DFT results

- V3Sn2Se2 in C2: DFT (r2SCAN) formation energy from the elements -0.41 eV/atom